Computed values

formula	space group	case	functional	remark	gallium-69 contact hyperfine constant [MHz]	axial hyperfine coupling constant b of ⁶⁹Ga (with A∥ = a + 2b) [MHz]
monoclinic Ga₂O₃	-	complex of a Ge atom occupying a Ga lattice site and the Ga vacancy, charge 0, spin 1, on the Ga site with 4 O at a mean 1.84 Å and the Ga site with 4 O at a mean 1.84 Å, about C2h symmetry, nucleus: Ga with 4 O at 1.83 to 1.88 Å, 3.25 Å from the atom with the most spin, mean of 4 alike	r2SCAN on HSE06 geometries	the isotropic part lacks core polarization; in a test radical the isotropic part was over 25% off the all-electron value	-1.80	0.20
wurtzite GaN	-	F atom occupying a N lattice site, charge +1, spin 1/2, about Cs symmetry, nucleus: Ga with 3 N at 1.95 Å, with the most spin	HSE	this charge is never the stable one; the isotropic part lacks core polarization	1783	84.8
InGaZnO4	P2/m	Rh on Ga's site, Ga and Zn ordered in rows, charge +1, spin 1/2, about Cs symmetry, nucleus: Ga with 5 O at 1.85 to 2.19 Å, 3.4 Å from the atom with the most spin, mean of 2 alike	DD-PBE0 on HSE06 geometries	the isotropic part lacks core polarization	64.6	5.91
zinc-blende GaAs	-	Ga vacancy, charge -2, spin 1/2, about C3v symmetry, nucleus: Ga with 4 As at 2.43 to 2.48 Å, 4.61 Å from the atom with the most spin, mean of 6 alike	r2SCAN on HSE06 geometries	sensitive to the k-mesh; rough, as it's sensitive to the k-mesh; the isotropic part lacks core polarization; in a test radical the isotropic part was over 25% off the all-electron value	-7.53	-0.19